Computed values

InAs [I-4m2] | RPBE+D3 | density of states within about 0.4 eV of the Fermi energy: 0.400 states/eV per atom
GePb3Sn2 (010) surface [Imm2, orthorhombic], 20.9 Å slab | r2SCAN meta-GGA | E_vac − E_F: 4.37 eV
MgO2Zn (11-20) surface [P3m1, trigonal], 6.6 Å slab | GGA-PBE | average nearest-neighbor distance ⟨d_NN⟩: 1.926 Å | film thickness measured between the outermost atomic centers: 4.988 Å | shortest interatomic contact: 1.887 Å
MoSeTe [P-6m2, hexagonal], Bi_Mo defect (next to 6 Te), site fraction 1/8 | GGA-PBE (remark: doubtful: it includes the strain energy of another functional's geometry) | substitutional energy: 3.67 eV
K4O5Sb2 [Amm2, orthorhombic] | SCAN (remark: doubtful: it includes the strain energy of another functional's geometry) | formation enthalpy: -1.59 eV/atom
CaMgSi [F-43m] | MACE-MPA-0+D3(BJ) (machine-learned potential) | Voigt–Reuss–Hill shear modulus: 35.96 GPa | Young's modulus E in the Hill approximation: 89.06 GPa | mixing enthalpy with respect to Fm-3m Mg2Si and Fm-3m Ca2Si: -60.47 meV atom⁻¹ | VRH Poisson's ratio: 0.238 | longitudinal sound velocity v_l (polycrystalline): 6.947 km/s | isotropic aggregate V_S: 4.071 km/s
Rb4SSe [P4/mmm, tetragonal] | GGA-PBE | m_e*: 0.33 m_0
MoS6W2, neutral V_S defect (next to 2 Mo and 1 W) in a sheet, supercell of 27 atoms | HSE06@PBE | E_vac − E_VBM: 5.78 eV
AlN4Sc3 (100) surface [I4/mmm, tetragonal], 4.4 Å slab | GGA-PBEsol | surface energy: 1.18 J m-2
GeO4Ti (010) surface [Cmmm, orthorhombic], 6.4 Å slab | GGA-PBEsol | average nearest-neighbor distance ⟨d_NN⟩: 1.841 Å | film thickness measured between the outermost atomic centers: 5.967 Å | shortest interatomic contact: 1.791 Å
As3Ga2In2Sb (11-20) surface [R3m, rhombohedral], 8.5 Å slab | GGA-PBEsol | E_vac − E_VBM: 4.86 eV
δ′-niobium mononitride (10-10) surface, 5.2 Å slab | BLYP | density of states within about 0.2 eV of the Fermi energy: 0.770 states/eV per atom
scheelite-type yttrium orthovanadate (001) surface, 11.3 Å slab | GGA-PBE | E_vac − E_VBM: 7.28 eV
AlSi3Ti4 [I4/mmm, tetragonal], As_Si defect (next to 2 Al, 2 Si and 8 Ti), site fraction 1/12 | GGA-PBEsol | density of states within about 0.4 eV of the Fermi energy: 0.629 states/eV per atom
OPd4Se3 [I-42m, tetragonal] | MACE-MPA-0 (machine-learned potential) | isotropic aggregate V_S: 1.387 km/s | Debye characteristic temperature from elastic data: 175.3 K
LuNi2B2C (lutetium nickel borocarbide) [I4/mmm, tetragonal], neutral C_i defect, 30-atom supercell, elemental reference states | DFT-LDA | defect formation energy: 2.12 eV